Compound  Symmetry  Case  Method  Result
I4Na2Pb  Cmmm  -  r²SCAN+D3(BJ)  calculated minimum direct band gap 3.375 eV
B2NP  P3m1  -  HSEsol  calculated minimum direct band gap 1.886 eV; harmonic average of the effective mass of holes over crystal directions 0.311 mₑ; arithmetic mean of the Voigt and Reuss shear moduli 212.3 GPa; E_VRH 491.9 GPa; elastic stiffness c11 511.2 GPa; elastic stiffness c12 95.04 GPa
Al3PAs2  I-4m2  +1.6% biaxial strain in the (110) plane, other dimensions held  HSE06  calculated minimum direct band gap 2.544 eV; strain-induced change in total energy 6.178 meV/atom; mean biaxial stress (tension positive) 2.757 GPa
CdI4Li2  I-42m  -  B3LYP+SOC  calculated minimum direct band gap 3.961 eV; arithmetic mean of the Voigt and Reuss shear moduli 4.55 GPa; E_VRH 11.44 GPa; elastic stiffness c11 10.87 GPa; elastic stiffness c12 4.82 GPa; elastic stiffness c13 6.88 GPa